Computed values

[PBE] VTiZrN3 (space group P3m1), Va_N^{0} (next to 3 V and 3 Zr), 24-atom cell: mean outward shift of the defect site's first shell of neighbours = 0.058 Å, largest shift of a host atom = 0.108 Å
[PBEsol] ordered Zr0.5Ti0.5O2 (space group Pmma), v_Ti^{0}, 48-atom cell: mean outward shift of the defect site's first shell of neighbours = 0.258 Å, largest shift of a host atom = 0.491 Å
[PBEsol] B2NP (space group Cm), v_P^{0} (site 2 of 3), 36-atom cell: mean outward shift of the defect site's first shell of neighbours = -0.184 Å, largest shift of a host atom = 0.422 Å
[PBEsol] YSc2N3 (space group P-3m1), neutral N vacancy (next to 6 Sc), 24-atom cell: mean outward shift of the defect site's first shell of neighbours = 0.073 Å, largest shift of a host atom = 0.073 Å
[PBEsol] Ti2CN (space group P-1), neutral Ti vacancy (next to 4 C and 2 N), 32-atom cell: mean outward shift of the defect site's first shell of neighbours = 0.068 Å, largest shift of a host atom = 0.098 Å
[r²SCAN+D3(BJ)] orthorhombic Sb2Se3 (space group Pnma), v_Se^{0} (2-fold site), 40-atom cell: mean outward shift of the defect site's first shell of neighbours = -0.180 Å, largest shift of a host atom = 0.185 Å
[rev-vdW-DF2] W3S4Se2 (space group Cm), W_Se^{0} (site 2 of 2), 27-atom cell: mean outward shift of the defect site's first shell of neighbours = -0.033 Å, largest shift of a host atom = 0.101 Å
[PBEsol] Pb2SeTe (space group R-3m), neutral Se vacancy, 28-atom cell: mean outward shift of the defect site's first shell of neighbours = -0.064 Å, largest shift of a host atom = 0.083 Å
[r²SCAN] TiHfSi3Ge (space group Cm), v_Si^{0} (next to 1 Ge, 1 Si and 4 Ti), 24-atom cell: mean outward shift of the defect site's first shell of neighbours = -0.054 Å, largest shift of a host atom = 0.336 Å
[PBEsol] MoRuNbTi (space group F-43m), Ru_Ti^{0}, 32-atom cell: mean outward shift of the defect site's first shell of neighbours = 0.011 Å, largest shift of a host atom = 0.033 Å
[PBEsol] Al5InN6 (space group Cm), v_Al^{0} (site 3 of 5), 24-atom cell: mean outward shift of the defect site's first shell of neighbours = 0.184 Å, largest shift of a host atom = 0.208 Å
[r²SCAN] NbTiN2 (space group I41/amd), v_N^{0}, 32-atom cell: mean outward shift of the defect site's first shell of neighbours = -0.034 Å, largest shift of a host atom = 0.071 Å
[PBEsol] InScY2N4 (space group R3m), v_In^{0}, 32-atom cell: mean outward shift of the defect site's first shell of neighbours = 0.118 Å, largest shift of a host atom = 0.124 Å
[PBE] Al2GaN3 (space group Cm), v_Ga^{0} (site 1 of 2), 36-atom cell: mean outward shift of the defect site's first shell of neighbours = 0.163 Å, largest shift of a host atom = 0.170 Å
[r²SCAN] Bi2GeO5 (space group Cmc21), v_Bi^{0}, 32-atom cell: mean outward shift of the defect site's first shell of neighbours = 0.403 Å, largest shift of a host atom = 0.869 Å
[PBEsol] ordered Hf0.5Ti0.5Si (space group Pmc21), v_Ti^{0}, 32-atom cell: mean outward shift of the defect site's first shell of neighbours = -0.048 Å, largest shift of a host atom = 0.086 Å
[PBE] InGa2N3 (space group P63mc), neutral N vacancy (next to 3 Ga and 1 In), 36-atom cell: mean outward shift of the defect site's first shell of neighbours = -0.029 Å, largest shift of a host atom = 0.288 Å
[PBEsol] GeSi2N4 (space group P21/m), neutral Ge vacancy, 28-atom cell: mean outward shift of the defect site's first shell of neighbours = 0.074 Å, largest shift of a host atom = 0.137 Å
[LDA] ZrSi5N8 (space group I-4), v_Si^{0} (site 2 of 2), 28-atom cell (remark: doubtful: the cell, or its vacuum, may be too small for this result): mean outward shift of the defect site's first shell of neighbours = 0.638 Å, largest shift of a host atom = 1.092 Å
[PBEsol] ordered Ga0.5Al0.5Sb (space group Cm), Al_Sb^{0} (next to 1 Al and 3 Ga), under -1% of biaxial strain in the (11-20) plane, 32-atom cell: mean outward shift of the defect site's first shell of neighbours = -0.134 Å, largest shift of a host atom = 0.155 Å
[PBE] CoLi3N2 (space group C2/c), v_Li^{0} (next to 1 Co, 5 Li and 4 N), 24-atom cell: mean outward shift of the defect site's first shell of neighbours = -0.087 Å, largest shift of a host atom = 0.272 Å
[PBE] ordered Ge0.75Si0.25 (space group Cm), v_Ge^{0} (site 3 of 9), 36-atom cell: mean outward shift of the defect site's first shell of neighbours = -0.210 Å, largest shift of a host atom = 0.366 Å
[PBE] Ta2HfMgO8 (space group C2), v_Ta^{0} (site 1 of 2), 24-atom cell: mean outward shift of the defect site's first shell of neighbours = 0.374 Å, largest shift of a host atom = 0.461 Å
[PBE] CdHgSe2 (space group P3m1), neutral Se vacancy (next to 1 Cd and 3 Hg), 36-atom cell: mean outward shift of the defect site's first shell of neighbours = -0.102 Å, largest shift of a host atom = 1.753 Å
[PBE] BiSI (space group Pnma), v_I^{0}, 24-atom cell: mean outward shift of the defect site's first shell of neighbours = -0.076 Å, largest shift of a host atom = 0.167 Å
[PBE+D3(BJ)] MoW3S5Se3 (space group P3m1), Se_W^{0} (site 2 of 3), 36-atom cell: mean outward shift of the defect site's first shell of neighbours = 0.122 Å, largest shift of a host atom = 0.201 Å
[PBEsol] SnRbCsBr6 (space group F-43m), Rb_Cs^{0}, 36-atom cell: mean outward shift of the defect site's first shell of neighbours = -0.025 Å, largest shift of a host atom = 0.027 Å
[PBE] CuTi (space group P-6m2), Ti_Cu^{0}, 36-atom cell: mean outward shift of the defect site's first shell of neighbours = 0.084 Å, largest shift of a host atom = 0.174 Å
[PBE] anatase-type ZrO2, v_Zr^{0}, 30-atom cell: mean outward shift of the defect site's first shell of neighbours = 0.218 Å, largest shift of a host atom = 0.249 Å
[LDA] Ga3InCu4O8 (space group C2/m), Cu_Ga^{0} (site 1 of 2), 32-atom cell: mean outward shift of the defect site's first shell of neighbours = 0.039 Å, largest shift of a host atom = 0.065 Å
[PBEsol] ordered Ta0.5Nb0.5P (space group Pc), v_P^{0} (site 1 of 2), 32-atom cell: mean outward shift of the defect site's first shell of neighbours = 0.007 Å, largest shift of a host atom = 0.047 Å
[LDA] NbBaO3 (space group P63/mmc), v_Ba^{0} (site 1 of 2), 30-atom cell: mean outward shift of the defect site's first shell of neighbours = 0.039 Å, largest shift of a host atom = 0.160 Å